First-principles data

[LDA] L12 Ir3V, substitutional Nb on the vanadium site (Nb_{V}), site fraction 1/8 (remark: doubtful: it includes the strain energy of another functional's geometry): substitution energy = -0.47 eV